Calculated properties

DFT (PBE) run on KCrO2 (potassium chromite) [P63mc, no. 186] finished: D_calc = 4.15 g cm⁻³, energy relative to the most stable decomposition products = 50 meV per atom, crystal binding energy relative to isolated atoms = 4.55 eV atom⁻¹
r2SCAN meta-GGA run on LuYCl6 [R3] finished: D_calc = 3.18 g cm⁻³, energy relative to the most stable decomposition products = 1 meV per atom, crystal binding energy relative to isolated atoms = 4.63 eV atom⁻¹
LAK run on MgCaSr2Si2 [P4/nmm, no. 129] finished: D_calc = 2.89 g cm⁻³
r2SCAN meta-GGA run on Bi5K3O12 [I4mm, no. 107] finished: D_calc = 7.31 g cm⁻³, crystal binding energy relative to isolated atoms = 3.67 eV atom⁻¹, electronic density of states at the Fermi level N(EF) = 0.084 per eV per atom
PBE+U run on CrCoLi2O4 [R-3m, no. 166] finished: D_calc = 4.55 g cm⁻³
r2SCAN+rVV10 run on BiPbNiMn [P3m1, no. 156] finished: D_calc = 10.52 g cm⁻³, energy relative to the most stable decomposition products = 164 meV per atom, crystal binding energy relative to isolated atoms = 3.49 eV atom⁻¹, electronic density of states at the Fermi level N(EF) = 0.41 per eV per atom
r2SCAN+rVV10 run on RbInSe2 [I-42d] finished: D_calc = 4.51 g cm⁻³, energy relative to the most stable decomposition products = 48 meV per atom, crystal binding energy relative to isolated atoms = 3.29 eV atom⁻¹
r2SCAN meta-GGA run on BaPtSc2O5 [P4/mbm] finished: D_calc = 7.44 g cm⁻³, energy relative to the most stable decomposition products = 146 meV per atom, crystal binding energy relative to isolated atoms = 6.15 eV atom⁻¹
r2SCAN+rVV10 run on Bi3Tm2Tl5Te10 [Cmcm, no. 63] finished: D_calc = 7.88 g cm⁻³, energy relative to the most stable decomposition products = 13 meV per atom
r2SCAN+U run on FeMnNaF7 [C2/c, no. 15] finished: D_calc = 3.13 g cm⁻³
r2SCAN meta-GGA run on PtK2P2 [Cmcm, no. 63] finished: D_calc = 4.53 g cm⁻³, energy relative to the most stable decomposition products = 250 meV per atom, crystal binding energy relative to isolated atoms = 3.26 eV atom⁻¹, electronic density of states at the Fermi level N(EF) = 0.59 per eV per atom
DFT (PBE) run on NaSrSb [P-62m] finished: D_calc = 3.98 g cm⁻³, energy relative to the most stable decomposition products = -77 meV per atom, crystal binding energy relative to isolated atoms = 2.64 eV atom⁻¹
r2SCAN+rVV10 run on Ag2Cs7Cl10 [I-4m2, no. 119] finished: D_calc = 4.12 g cm⁻³, energy relative to the most stable decomposition products = 81 meV per atom, crystal binding energy relative to isolated atoms = 3.15 eV atom⁻¹, electronic density of states at the Fermi level N(EF) = 0.25 per eV per atom
r2SCAN meta-GGA run on ScCrSi [P4/nmm] finished: D_calc = 4.06 g cm⁻³, crystal binding energy relative to isolated atoms = 4.65 eV atom⁻¹, electronic density of states at the Fermi level N(EF) = 0.308 per eV per atom
r2SCAN meta-GGA run on CoCuBe4 [F-43m] finished: D_calc = 5.11 g cm⁻³, energy relative to the most stable decomposition products = 69 meV per atom, crystal binding energy relative to isolated atoms = 4.09 eV atom⁻¹, electronic density of states at the Fermi level N(EF) = 0.40 per eV per atom
r2SCAN+U run on ReCrNa2O6 [Fm-3m, no. 225] finished: D_calc = 5.76 g cm⁻³, energy relative to the most stable decomposition products = 72 meV per atom
r2SCAN+U run on Mn2LiF7 [C2/c, no. 15] finished: D_calc = 3.68 g cm⁻³, energy relative to the most stable decomposition products = 12 meV per atom
r2SCAN meta-GGA run on V2BO6C [P2/c, no. 13] finished: D_calc = 3.95 g cm⁻³, energy relative to the most stable decomposition products = 67 meV per atom, crystal binding energy relative to isolated atoms = 6.26 eV atom⁻¹, electronic density of states at the Fermi level N(EF) = 0.12 per eV per atom
r2SCAN meta-GGA run on BaThO3 (barium thorate) [Imma, no. 74] finished: D_calc = 7.56 g cm⁻³, crystal binding energy relative to isolated atoms = 6.92 eV atom⁻¹ [experiment: BaThO3 (phase not stated): density 7.66 g/cm³]
r2SCAN+rVV10 run on Ni3SrO6 [Cmcm, no. 63] finished: D_calc = 4.97 g cm⁻³, energy relative to the most stable decomposition products = 17 meV per atom, crystal binding energy relative to isolated atoms = 4.93 eV atom⁻¹
r2SCAN meta-GGA run on MoN (molybdenum mononitride) [R3m, no. 160], no spin finished: D_calc = 8.79 g cm⁻³, crystal binding energy relative to isolated atoms = 5.65 eV atom⁻¹, electronic density of states at the Fermi level N(EF) = 0.463 per eV per atom [experiment: MoN (hexagonal): density 9.18 g/cm³ (theoretical (full) density)]
r2SCAN+rVV10 run on PtBi2 [C2/m] finished: D_calc = 13.29 g cm⁻³, crystal binding energy relative to isolated atoms = 3.95 eV atom⁻¹, electronic density of states at the Fermi level N(EF) = 0.357 per eV per atom [experiment: PtBi2 (pyrite, Pa-3): density 13.526 g/cm³ (298 K)]
DFT (PBE) run on PtCs2Te2 [Immm, no. 71] finished: D_calc = 5.99 g cm⁻³, energy relative to the most stable decomposition products = -32 meV per atom, crystal binding energy relative to isolated atoms = 3.19 eV atom⁻¹
r2SCAN meta-GGA run on RhTcSi2 [Fm-3m, no. 225] finished: D_calc = 8.44 g cm⁻³, energy relative to the most stable decomposition products = 73 meV per atom, crystal binding energy relative to isolated atoms = 5.87 eV atom⁻¹, electronic density of states at the Fermi level N(EF) = 0.13 per eV per atom